- single Mo adatom on Cu(111) with Al in a quarter of its top layer: RPBE (remark: not checked against measurements; the added element's arrangement is assumed) hopping diffusion barrier in the easiest direction 0.052 eV